Calculated properties

Compound  Space group  Theory  Result
ordered Hf0.5Zr0.5Zn  No. 123  r²SCAN  colour CIELAB (L*) 80; colour CIELAB (a*) -2; colour CIELAB (b*) 2; colour CIELAB (C*) 3
LiNi4Al3  P4/mmm  r²SCAN  interband ε2 (3 eV) 11; interband ε2 (5 eV) 8.1